Calculated properties

Mn2Co4SiGe [P4/mmm], 1/1 superlattice by MACE-MPA-0 (machine-learned potential) → average volume per atom 11.4 A^3/atom